{"compound": "PH3 adsorbed on Ni/Si-terminated NiSi(010) (axes b < a < c)", "method": "detailed balance with unit sticking on optB88-vdW//rev-vdW-DF2", "remark": "the same calculation in rev-vdW-DF2 missed its lab check on binding energies", "log10 of the desorption rate constant in s⁻¹ (200 °C)": 6.0, "log10 of the desorption rate constant in s⁻¹ (300 °C)": 7.6, "log10 of the desorption rate constant in s⁻¹ (400 °C)": 8.7}
{"compound": "BH3* on Mo(321)", "method": "detailed balance with unit sticking on r2SCAN+rVV10//rev-vdW-DF2", "remark": "the same calculation in rev-vdW-DF2 missed its lab check on binding energies", "log10 of the desorption rate constant in s⁻¹ (200 °C)": -16.8, "log10 of the desorption rate constant in s⁻¹ (300 °C)": -11.0, "log10 of the desorption rate constant in s⁻¹ (400 °C)": -6.9}
{"compound": "C6H6* on Rh(211)", "method": "detailed balance with unit sticking on optB88-vdW//rev-vdW-DF2", "remark": "the same calculation in rev-vdW-DF2 missed its lab check on binding energies", "log10 of the desorption rate constant in s⁻¹ (200 °C)": -8.0, "log10 of the desorption rate constant in s⁻¹ (300 °C)": -3.7, "log10 of the desorption rate constant in s⁻¹ (400 °C)": -0.6}
{"compound": "HN(CH3)2 adsorbate on RuAl(100), Al-terminated", "method": "detailed balance with unit sticking on r2SCAN+rVV10//rev-vdW-DF2", "remark": "the same calculation in rev-vdW-DF2 missed its lab check on binding energies", "log10 of the desorption rate constant in s⁻¹ (200 °C)": 5.0, "log10 of the desorption rate constant in s⁻¹ (300 °C)": 7.0, "log10 of the desorption rate constant in s⁻¹ (400 °C)": 8.4}
{"compound": "Al(N(CH3)2)F2 adsorbed on Al-terminated Al3Ti(110)", "method": "detailed balance with unit sticking on RPBE//rev-vdW-DF2", "remark": "the same calculation in rev-vdW-DF2 missed its lab check on binding energies", "log10 of the desorption rate constant in s⁻¹ (200 °C)": 2.8, "log10 of the desorption rate constant in s⁻¹ (300 °C)": 5.5, "log10 of the desorption rate constant in s⁻¹ (400 °C)": 7.3}
{"compound": "C2H4 adsorbed on the Mo/N-terminated (001) surface of β-Mo2N", "method": "detailed balance with unit sticking on RPBE//rev-vdW-DF2", "remark": "the same calculation in rev-vdW-DF2 missed its lab check on binding energies", "log10 of the desorption rate constant in s⁻¹ (200 °C)": 11.1, "log10 of the desorption rate constant in s⁻¹ (300 °C)": 12.1, "log10 of the desorption rate constant in s⁻¹ (400 °C)": 12.7}
{"compound": "cyclo[C(CH3)CH2CH2CH2CH] adsorbed on Si-terminated ZrSi2(021) (axes c < a < b)", "method": "detailed balance with unit sticking on rev-vdW-DF2", "remark": "this method missed its lab check on binding energies", "log10 of the desorption rate constant in s⁻¹ (200 °C)": 7.1, "log10 of the desorption rate constant in s⁻¹ (300 °C)": 9.0, "log10 of the desorption rate constant in s⁻¹ (400 °C)": 10.3}
{"compound": "Co(tmeda)Cl2 adsorbed on Al/Co-terminated CoAl(110)", "system": "tmeda: tetramethylethylenediamine", "method": "detailed balance with unit sticking on rev-vdW-DF2", "remark": "this method missed its lab check on binding energies; some starts fell apart, so it may be short-lived", "log10 of the desorption rate constant in s⁻¹ (200 °C)": -2.2, "log10 of the desorption rate constant in s⁻¹ (300 °C)": 1.4, "log10 of the desorption rate constant in s⁻¹ (400 °C)": 4.0}
{"compound": "C2H2/MoSi2(10-11) (hexagonal phase, Si termination)", "method": "detailed balance with unit sticking on rev-vdW-DF2", "remark": "this method missed its lab check on binding energies", "log10 of the desorption rate constant in s⁻¹ (200 °C)": -11.0, "log10 of the desorption rate constant in s⁻¹ (300 °C)": -6.0, "log10 of the desorption rate constant in s⁻¹ (400 °C)": -2.6}
{"compound": "SiH3CH2CHCH2 adsorbed on Si-terminated IrSi(011) (axes b < a < c)", "method": "detailed balance with unit sticking on r2SCAN+rVV10//rev-vdW-DF2", "remark": "the same calculation in rev-vdW-DF2 missed its lab check on binding energies; a pose with a barely broken bond is lower; some starts fell apart, so it may be short-lived", "log10 of the desorption rate constant in s⁻¹ (200 °C)": 2.9, "log10 of the desorption rate constant in s⁻¹ (300 °C)": 5.5, "log10 of the desorption rate constant in s⁻¹ (400 °C)": 7.4}
{"compound": "TaF5 adsorbed on Al-terminated Al3Ta(110)", "method": "detailed balance with unit sticking on optB88-vdW//rev-vdW-DF2", "remark": "the same calculation in rev-vdW-DF2 missed its lab check on binding energies", "log10 of the desorption rate constant in s⁻¹ (200 °C)": -6.1, "log10 of the desorption rate constant in s⁻¹ (300 °C)": -1.9, "log10 of the desorption rate constant in s⁻¹ (400 °C)": 1.0}
{"compound": "Al(CH3)3 on Al-terminated γ-TiAl(110)", "method": "detailed balance with unit sticking on optB88-vdW//rev-vdW-DF2", "remark": "the same calculation in rev-vdW-DF2 missed its lab check on binding energies; some starts fell apart, so it may be short-lived", "log10 of the desorption rate constant in s⁻¹ (200 °C)": 8.5, "log10 of the desorption rate constant in s⁻¹ (300 °C)": 10.1, "log10 of the desorption rate constant in s⁻¹ (400 °C)": 11.2}
{"compound": "NHNH* on Ru(10-15)", "method": "detailed balance with unit sticking on RPBE//rev-vdW-DF2", "remark": "the same calculation in rev-vdW-DF2 missed its lab check on binding energies", "log10 of the desorption rate constant in s⁻¹ (200 °C)": -3.6, "log10 of the desorption rate constant in s⁻¹ (300 °C)": 0.1, "log10 of the desorption rate constant in s⁻¹ (400 °C)": 2.7}
{"compound": "SiCl2 on Co/Si-terminated CoSi2(110)", "method": "detailed balance with unit sticking on optB88-vdW//rev-vdW-DF2", "remark": "the same calculation in rev-vdW-DF2 missed its lab check on binding energies", "log10 of the desorption rate constant in s⁻¹ (200 °C)": -5.2, "log10 of the desorption rate constant in s⁻¹ (300 °C)": -1.4, "log10 of the desorption rate constant in s⁻¹ (400 °C)": 1.2}
{"compound": "IrF5* on Ir(211)", "method": "detailed balance with unit sticking on RPBE//rev-vdW-DF2", "remark": "the same calculation in rev-vdW-DF2 missed its lab check on binding energies", "log10 of the desorption rate constant in s⁻¹ (200 °C)": -11.2, "log10 of the desorption rate constant in s⁻¹ (300 °C)": -6.0, "log10 of the desorption rate constant in s⁻¹ (400 °C)": -2.3}
{"compound": "cyclo[C(CH2CH3)(SiCl3)CHCHCHCH] adsorbed on RuSi(110) (CsCl structure) with mixed Ru/Si termination", "method": "detailed balance with unit sticking on rev-vdW-DF2", "remark": "this method missed its lab check on binding energies", "log10 of the desorption rate constant in s⁻¹ (200 °C)": 9.2, "log10 of the desorption rate constant in s⁻¹ (300 °C)": 10.9, "log10 of the desorption rate constant in s⁻¹ (400 °C)": 12.1}
{"compound": "AlH2(hfac) adsorbed on Al-terminated θ-CuAl2(001)", "system": "hfac: hexafluoroacetylacetonate", "method": "detailed balance with unit sticking on optB88-vdW//rev-vdW-DF2", "remark": "the same calculation in rev-vdW-DF2 missed its lab check on binding energies", "log10 of the desorption rate constant in s⁻¹ (200 °C)": -11.8, "log10 of the desorption rate constant in s⁻¹ (300 °C)": -6.4, "log10 of the desorption rate constant in s⁻¹ (400 °C)": -2.6}
{"compound": "SiH4 adsorbate on Si-terminated RhSi(011) with the MnP structure (lattice axes b < a < c)", "method": "detailed balance with unit sticking on optB88-vdW//rev-vdW-DF2", "remark": "the same calculation in rev-vdW-DF2 missed its lab check on binding energies", "log10 of the desorption rate constant in s⁻¹ (200 °C)": 11.6, "log10 of the desorption rate constant in s⁻¹ (300 °C)": 12.2, "log10 of the desorption rate constant in s⁻¹ (400 °C)": 12.5}
{"compound": "cod adsorbed on Si-terminated PtSi(011) (axes b < a < c)", "system": "cod: 1,5-cyclooctadiene", "method": "detailed balance with unit sticking on RPBE//rev-vdW-DF2", "remark": "the same calculation in rev-vdW-DF2 missed its lab check on binding energies", "log10 of the desorption rate constant in s⁻¹ (200 °C)": 8.3, "log10 of the desorption rate constant in s⁻¹ (300 °C)": 10.0, "log10 of the desorption rate constant in s⁻¹ (400 °C)": 11.2}
{"compound": "MoCl3 adsorbate on Mo5Si3(110), Si-terminated", "method": "detailed balance with unit sticking on RPBE//rev-vdW-DF2", "remark": "the same calculation in rev-vdW-DF2 missed its lab check on binding energies", "log10 of the desorption rate constant in s⁻¹ (200 °C)": -14.8, "log10 of the desorption rate constant in s⁻¹ (300 °C)": -9.0, "log10 of the desorption rate constant in s⁻¹ (400 °C)": -4.9}
{"compound": "Si(CH3)3(OC(CH3)(CHC(CH3)(O)))/Co(0001)", "method": "detailed balance with unit sticking on optB88-vdW//rev-vdW-DF2", "remark": "the same calculation in rev-vdW-DF2 missed its lab check on binding energies", "log10 of the desorption rate constant in s⁻¹ (200 °C)": -0.2, "log10 of the desorption rate constant in s⁻¹ (300 °C)": 3.5, "log10 of the desorption rate constant in s⁻¹ (400 °C)": 6.0}
{"compound": "N2 adsorbed on Si-terminated HfSi(210) (axes b < c < a)", "method": "detailed balance with unit sticking on RPBE//rev-vdW-DF2", "remark": "the same calculation in rev-vdW-DF2 missed its lab check on binding energies", "log10 of the desorption rate constant in s⁻¹ (200 °C)": 11.8, "log10 of the desorption rate constant in s⁻¹ (300 °C)": 12.2, "log10 of the desorption rate constant in s⁻¹ (400 °C)": 12.6}
{"compound": "HCN on Hf/N-terminated HfN(100)", "method": "detailed balance with unit sticking on r2SCAN+rVV10//rev-vdW-DF2", "remark": "the same calculation in rev-vdW-DF2 missed its lab check on binding energies; the program warned about an electronic state", "log10 of the desorption rate constant in s⁻¹ (200 °C)": -6.5, "log10 of the desorption rate constant in s⁻¹ (300 °C)": -2.4, "log10 of the desorption rate constant in s⁻¹ (400 °C)": 0.4}
{"compound": "CH3CH2CH2CH3 adsorbed on C49 TiSi2(021) with Si termination (a < c < b setting)", "method": "detailed balance with unit sticking on rev-vdW-DF2", "remark": "this method missed its lab check on binding energies", "log10 of the desorption rate constant in s⁻¹ (200 °C)": 12.1, "log10 of the desorption rate constant in s⁻¹ (300 °C)": 12.6, "log10 of the desorption rate constant in s⁻¹ (400 °C)": 12.9}